Computed values

Formula  Symmetry  Theory  ΔE_mix vs. Cmcm Cs2AuBi and Cmcm Cs2AgBi [meV per atom]
intermetallic Cs4AgAuBi2  No. 12  r2SCAN meta-GGA  2.126